First-principles data

Y2AlN3 (P-3m1), at 8 GPa; GLLB-SC; direction-averaged hole mass mh (harmonic mean): 0.455 m_e
Li2BaTa2O7 (I4/mmm), +1.5% uniaxial strain along [110]; vdW-DF-cx; direction-averaged hole mass mh (harmonic mean): 1.380 m_e
beta-Ge3N4 (P63/m), under biaxial strain of -1% in the (0001) plane; DFT (PBE) (remark: doubtful); direction-averaged hole mass mh (harmonic mean): 1.763 m_e; energy relative to the unstrained structure: 3.113 meV per atom
Na2MgSe2 (Ibam); DFT (LDA) (remark: doubtful); direction-averaged hole mass mh (harmonic mean): 0.523 m_e